Simulation summary

DFT (r2SCAN) predicts that MoNb2Ta [No. 216] has a bare conduction-electron plasma energy Ep of 8.42 eV, a lowest plasmon energy ħω_pl of 11.01 eV, a localized surface plasmon resonance quality factor −ε1/ε2 at 633 nm of 0.14, a solar absorptivity of the opaque material of 32 %, a daylight transmittance of a 10 nm film of 21 % and an avg. Im ε_inter for λ from 800 to 2500 nm of 19. DFT (r2SCAN) predicts that FeMnB [No. 63] has a bare conduction-electron plasma energy Ep of 4.09 eV, an unscreened plasma energy (minimum over polarisation directions) of 3.40 eV, a lowest plasmon energy ħω_pl of 23.79 eV, a localized surface plasmon resonance quality factor −ε1/ε2 at 633 nm of 0.06, a solar absorptivity of the opaque material of 41 % and a daylight transmittance of a 10 nm film of 21 %. DFT (r2SCAN) gives Rh2Ca3As3 [No. 63] a bare conduction-electron plasma energy Ep of 3.08 eV, an unscreened plasma energy (minimum over polarisation directions) of 2.16 eV, a lowest plasmon energy ħω_pl of 15.40 eV, a solar absorptivity of the opaque material of 53 %, a daylight transmittance of a 10 nm film of 40 % and a hyperbolic bandwidth of 0.00 eV. DFT (r2SCAN) predicts that AgRh3Mg4 [No. 139] has a bare conduction-electron plasma energy Ep of 5.37 eV, an unscreened plasma energy (minimum over polarisation directions) of 4.97 eV, a lowest plasmon energy ħω_pl of 13.92 eV, a localized surface plasmon resonance quality factor −ε1/ε2 at 633 nm of 0.54, a solar absorptivity of the opaque material of 36 % and a daylight transmittance of a 10 nm film of 31 %. DFT (r2SCAN) gives Sc2Pd3Ge2 [C2/m] a bare conduction-electron plasma energy Ep of 3.02 eV, an unscreened plasma energy (minimum over polarisation directions) of 2.63 eV, a lowest plasmon energy ħω_pl of 14.01 eV, a solar absorptivity of the opaque material of 44 %, a daylight transmittance of a 10 nm film of 24 % and a hyperbolic bandwidth of 0.00 eV. DFT (r2SCAN) predicts that ErFe2Ge2 [I4/mmm] has a bare conduction-electron plasma energy Ep of 3.95 eV, an unscreened plasma energy (minimum over polarisation directions) of 3.73 eV, a lowest plasmon energy ħω_pl of 16.70 eV, a localized surface plasmon resonance quality factor −ε1/ε2 at 633 nm of 0.05, a solar absorptivity of the opaque material of 48 % and a daylight transmittance of a 10 nm film of 32 %. DFT (r2SCAN) gives Al3MnSc2 [No. 194] a bare conduction-electron plasma energy Ep of 2.81 eV, an unscreened plasma energy (minimum over polarisation directions) of 2.50 eV, a lowest plasmon energy ħω_pl of 15.39 eV, a localized surface plasmon resonance quality factor −ε1/ε2 at 633 nm of 0.12, a solar absorptivity of the opaque material of 43 % and a daylight transmittance of a 10 nm film of 25 %. DFT (r2SCAN) predicts that Sn2Pt3Sr [No. 191] has a bare conduction-electron plasma energy Ep of 5.47 eV, an unscreened plasma energy (minimum over polarisation directions) of 3.90 eV, a lowest plasmon energy ħω_pl of 13.44 eV, a localized surface plasmon resonance quality factor −ε1/ε2 at 633 nm of 0.55, a solar absorptivity of the opaque material of 40 % and a daylight transmittance of a 10 nm film of 40 %. DFT (r2SCAN) predicts that Sn5InCa2 [No. 55] has a bare conduction-electron plasma energy Ep of 5.92 eV, an unscreened plasma energy (minimum over polarisation directions) of 5.76 eV, a lowest plasmon energy ħω_pl of 12.82 eV, a localized surface plasmon resonance quality factor −ε1/ε2 at 633 nm of 1.4, a solar absorptivity of the opaque material of 18 % and a daylight transmittance of a 10 nm film of 18 %. DFT (r2SCAN) gives Rh2CoCr [No. 47] a bare conduction-electron plasma energy Ep of 4.64 eV, an unscreened plasma energy (minimum over polarisation directions) of 4.46 eV, a lowest plasmon energy ħω_pl of 9.93 eV, a localized surface plasmon resonance quality factor −ε1/ε2 at 633 nm of 0.38, a solar absorptivity of the opaque material of 30 % and a daylight transmittance of a 10 nm film of 15 %. DFT (r2SCAN) predicts that Ga2Mn5Si [No. 139] has a bare conduction-electron plasma energy Ep of 4.27 eV, an unscreened plasma energy (minimum over polarisation directions) of 3.92 eV, a lowest plasmon energy ħω_pl of 17.89 eV, a solar absorptivity of the opaque material of 45 %, a daylight transmittance of a 10 nm film of 21 % and a hyperbolic bandwidth of 0.00 eV. DFT (r2SCAN) predicts that AlAgLa2 [No. 123] has a bare conduction-electron plasma energy Ep of 3.59 eV, an unscreened plasma energy (minimum over polarisation directions) of 3.34 eV, a lowest plasmon energy ħω_pl of 11.50 eV, a localized surface plasmon resonance quality factor −ε1/ε2 at 633 nm of 0.35, a solar absorptivity of the opaque material of 39 % and a daylight transmittance of a 10 nm film of 25 %. DFT (r2SCAN) predicts that TiW2AlC2 [P63/mmc] has a bare conduction-electron plasma energy Ep of 3.68 eV, an unscreened plasma energy (minimum over polarisation directions) of 2.73 eV, a solar absorptivity of the opaque material of 49 %, a daylight transmittance of a 10 nm film of 26 % and an avg. Im ε_inter for λ from 800 to 2500 nm of 24. DFT (r2SCAN) gives Al3Zn2Sr [No. 191] a bare conduction-electron plasma energy Ep of 6.36 eV, a lowest plasmon energy ħω_pl of 12.68 eV, a localized surface plasmon resonance quality factor −ε1/ε2 at 633 nm of 0.34, a solar absorptivity of the opaque material of 30 %, a daylight transmittance of a 10 nm film of 15 % and a hyperbolic bandwidth of 0.00 eV. r²SCAN+U predicts that Np2ClF6 [No. 71] has a bare conduction-electron plasma energy Ep of 0.53 eV, an unscreened plasma energy (minimum over polarisation directions) of 0.15 eV, a lowest plasmon energy ħω_pl of 0.84 eV, a width of the transparent region above the plasmon frequency of 3.24 eV, a solar absorptivity of the opaque material of 91 % and a daylight transmittance of a 10 nm film of 97 %. DFT (r2SCAN) predicts that Al2Pt2Ca [No. 129] has a bare conduction-electron plasma energy Ep of 4.10 eV, an unscreened plasma energy (minimum over polarisation directions) of 3.34 eV, a lowest plasmon energy ħω_pl of 14.33 eV, a localized surface plasmon resonance quality factor −ε1/ε2 at 633 nm of 0.96, a solar absorptivity of the opaque material of 31 % and a daylight transmittance of a 10 nm film of 34 %.